Computed values

Q: What does LAK on r2SCAN geometries give for a Ga atom (bonded to 4 O; 3.72 Å from the defect) at interstitial H (charge +1; as a hydroxyl; nearest metals Ga at 2.4 Å, Zn at 2.4 Å, Ga at 2.7 Å, Ga at 2.7 Å and Zn at 2.9 Å) in amorphous gallium zinc oxide with an atomic Ga:Zn ratio of 1:1 (remark: such values missed their lab check; a learned potential made the glass; includes a lasting rearrangement of the glass)?
A: The ⁷¹Ga quadrupole coupling constant (C_Q) is -12.1 MHz.

Task: estimate the HSE06 ΔSCF on r2SCAN+rVV10 geometries result for a Si atom (bonded to 2 N and 2 C) of intact adsorbed SiMe2(NMe2)2 on clean anatase TiO2(101) (coverage = 0.86/nm2) (remark: its lab check passed, but had no case like this).
Answer: Si 2p3/2 binding energy (referenced to the vacuum level of the adsorbate-free surface, calibrated to one measured line) 107.06 eV

Task: estimate the PW6B95-D3(BJ)//ωB97X-D3(BJ) result for the pre-reaction complex of the gas-phase ligand exchange WH2(O)F2 + SiH4 → WH3(O)F + SiH3F (spin multiplicity 1) (remark: not checked against measurements).
Answer: enthalpy relative to the separated reactants at 298 K -9.3 kJ mol⁻¹

Task: estimate the DD-PBE0 on HSE06 geometries result for the (W_Hf + H_i) complex in HfZrO4 (hafnium zirconate) (space group #7) (polar orthorhombic phase, Hf and Zr in alternate (001) planes, charge -2, spin 1/2, about C1 symmetry, nucleus: H with 1 W at 1.71 Å, 1 Zr at 2.16 Å and 1 Hf at 2.21 Å, part of the defect, 1.71 Å from the atom with the most spin).
Answer: ¹H isotropic hyperfine coupling constant -31.2 MHz, axial component b of the ¹H hyperfine tensor (with A∥ = a + 2b) 10.3 MHz and local spin population from Voronoi analysis 0.030 electrons

Task: estimate the r2SCAN meta-GGA result for an O atom (bonded to 2 Ga and 1 Zn; 2.64 Å from the defect) at an O vacancy holding one H (charge -1; as H on metal; the missing O was bonded to 1 Ga and 3 Zn; nearest metals Zn at 1.7 Å, Ga at 1.8 Å, Zn at 2.1 Å, Zn at 2.1 Å and Ga at 3.4 Å) in amorphous In-Ga-Zn-O (In:Ga:Zn = 1:3:6) (remark: not checked against measurements; a learned potential made the glass; it may ionize in a larger cell; metals trap two of the electrons, and in HSE06 such forms are almost never as stable as charge +1; without the cell's charged background, about 0.2 eV higher per unit of positive charge; with the core hole its sign may differ).
Answer: O 1s binding energy shift without final-state effects, relative to the O average in the defect-free film -0.12 eV and O 1s binding energy shift in the initial-state approximation, relative to the same atom without the defect -0.12 eV

Q: What does r2SCAN-D4/SMD//B3LYP-D4 give for the wet-etch step in which HF2⁻, with NH4⁺ present, breaks the Si-Si bond of SiF2-Si on an edge of a ten-atom silicon cluster terminated by H (cluster model of the (100) Si face), in aqueous solution (3 additional explicit water molecules, 1 M preassociated etchant, associative pathway) (remark: this method missed its lab check; no saddle was found, so a constrained structure stands in for it)?
A: The free energy of the second transition state (Si–Si bond breaking) with respect to the isolated reactants at 25 °C is 50.4 kJ mol⁻¹.

Q: What does r2SCAN+rVV10 give for CHF3 on C-type (bixbyite) In2O3(111) after fluorination to 3.4 bridging F per square nanometre (not dissociated, surface concentration 0.56E14 cm-2)?
A: The shortest adsorbate–surface F–In distance is 2.60 Å, the largest change in C–F bond distance upon adsorption is 0.022 Å and the largest change in C–H bond distance upon adsorption is -0.002 Å.

Q: What does HSE06 on r2SCAN geometries give for a Ga atom (bonded to 5 O; to 4 O without the defect; 3.15 Å from the defect) at an O vacancy holding one H (charge -1; as H on metal; the missing O was bonded to 1 In and 3 Ga; nearest metals Ga at 1.8 Å, Ga at 2.0 Å, In at 2.5 Å, Ga at 2.5 Å and Ga at 3.1 Å) in amorphous In-Ga-Zn-O (In:Ga:Zn = 1:4:1) (remark: such values missed their lab check; a learned potential made the glass; metals trap two of the electrons, and in HSE06 such forms are almost never as stable as charge +1)?
A: The ⁷¹Ga quadrupole coupling constant (C_Q) is 12.3 MHz.